Calculated properties

(110) Na$_2$PS$_3$ surface (C2/m, monoclinic), 5.6 Å film / DFT (LDA) / valence band maximum below the vacuum level 4.84 eV
Sn$_3$Te$_2$Se$_4$, freestanding sheet / DFT-r2SCAN / valence band maximum below the vacuum level 5.51 eV
wurtzite AlN (P63mc), (10-10) surface, 10.8 Å film / HSE06@PBE / valence band maximum below the vacuum level 6.58 eV; vs lab value: AlN (P63mc): ionisation energy 9.5 eV (air-exposed epitaxial film, unchanged after sputter and anneal, synchrotron ARUPS)
(11-20) ordered Sc$_{0.75}$In$_{0.25}$N surface (R-3m, rhombohedral), 6.5 Å film / DFT-PBE / valence band maximum below the vacuum level 4.02 eV
(001) cubic LiI surface, 14.8 Å film / HSE06@PBE / valence band maximum below the vacuum level 6.56 eV; vs lab value: LiI (Fm-3m): ionisation energy 7.3 eV (photoemission threshold)
(100) SrHBr surface (P4/nmm, tetragonal), 6.3 Å film / DFT-PBEsol / valence band maximum below the vacuum level 5.12 eV
(11-20) ordered In$_{0.5}$Ga$_{0.5}$P$_{0.5}$As$_{0.5}$ surface (R3m, rhombohedral), 6.2 Å film / DFT-HSE06 / valence band maximum below the vacuum level 5.49 eV
(11-20) ordered GaP$_{0.5}$Sb$_{0.5}$ surface (R3m, rhombohedral), 4.1 Å film / vdW-DF / valence band maximum below the vacuum level 5.12 eV